Computed values

compound & symmetry & functional & result \\
\hline
ZrNbN$_2$ & Pbcm & r²SCAN & permittivity at 633 nm (ε1) 9.6; permittivity at 633 nm (ε2) 10 \\
SrIn2Si2O8 & P21/c & HSE06 & computed least direct gap 4.41 eV; computed band gap with spin-orbit coupling 4.41 eV \\
Na3In3SnO8 & R-3m & r²SCAN + SOC & valence spin splitting 0.00 meV; valence spin splitting coefficient α 0.00 eV Å; conduction spin splitting 0.00 meV; conduction spin splitting coefficient α 0.00 eV Å \\
KPuSnF$_6$ & P3 & r²SCAN+U & net magnetic moment 0.00 μB/atom \\
iridium disulphide & C2/m & r²SCAN & resistivity times mean free path along worst axis 59.6 ×10⁻¹⁶ Ω m² \\
Na$_3$NdEr$_2$Te$_6$ & C2/m & r²SCAN+rVV10 & hole mass (along a) 0.38 m_e; hole mass (along b) 0.38 m_e; hole mass (normal to the ab plane) 2.3 m_e \\
CsMgPdF6 & Imma & r²SCAN & field gradient Vzz (Cs) -3.98 ×10²¹ V/m²; field gradient's asymmetry (Cs) 0.19; quadrupole coupling size (Cs) 0.330 MHz; highest NQR line (Cs) 0.071 MHz; field gradient Vzz (Mg) -2.18 ×10²¹ V/m²; field gradient's asymmetry (Mg) 0.09 \\
LaIr$_3$Si$_2$ & Imma & r²SCAN & electrons per atom (filled shells, La 5d) 2.2; band centre from the Fermi level (filled shells, La 5d) -3.23 eV; electrons per atom (filled shells, La 4f) 0.2; band centre from the Fermi level (filled shells, La 4f) -2.34 eV; electrons per atom (filled shells, Ir 5d) 8.1; band centre from the Fermi level (filled shells, Ir 5d) -3.31 eV \\
RbH$_2$PO$_4$·H$_2$O & P2$_1$/c & r²SCAN & nearest neighbours (H–O) 0.97 Å; nearest neighbours (P–O) 1.50 Å; nearest neighbours (Rb–O) 2.87 Å \\
La$_4$RhPt & P2$_1$/m & r²SCAN & permittivity at 633 nm (ε1) -6.6; permittivity at 633 nm (ε2) 15 \\
C$_8$H$_{40}$N$_4$O$_{16}$P$_4$ & P2$_1$/c & r²SCAN+rVV10 & bulk over shear modulus 1.78; longitudinal sound speed 4.84 km/s; transverse sound speed 2.74 km/s; mean sound speed 3.05 km/s; Debye temperature 453 K; minimum lattice thermal conductivity 1.4 W/(m K) \\
AgCdF4 & I4/mcm & r²SCAN shifted to the HSE06 gap & refractive index at 589 nm (across c) 1.72; refractive index at 589 nm (along c) 1.88 \\